DFT results

HgK4P2 (space group R-3m) by LDA => lowest zone-center optical phonon frequency (negative if imaginary) 52.36 1/cm
Ru2TaTi (space group P4/mmm) by GGA-PBE => lowest zone-center optical phonon frequency (negative if imaginary) 120.5 1/cm
ordered Mg0.5Zn0.5Se (space group Cm) by MACE-MPA-0 (machine-learned potential) => lowest zone-center optical phonon frequency (negative if imaginary) 51.95 1/cm
alpha-cristobalite silicon dioxide, +2% uniaxial deformation along [001], cell otherwise fixed by Tersoff (force field) => lowest zone-center optical phonon frequency (negative if imaginary) -41.04 1/cm
Cu2O (space group Pn-3m), -1.2% biaxial strain in the (001) plane by MACE-MPA-0 (machine-learned potential) => lowest zone-center optical phonon frequency (negative if imaginary) 54.46 1/cm
niobium(IV) telluride, freestanding sheet by GGA-PBEsol => lowest zone-center optical phonon frequency (negative if imaginary) 92.63 1/cm
zirconium(IV) telluride, freestanding sheet, uniaxial strain of -0.5% parallel to the shortest primitive vector by GGA-PBE => lowest zone-center optical phonon frequency (negative if imaginary) 94.80 1/cm
stannite Cu2GeTe4Zn, under uniaxial strain of +3% in the [001] direction by PET-OMat-S (machine-learned potential) => lowest zone-center optical phonon frequency (negative if imaginary) 51.24 1/cm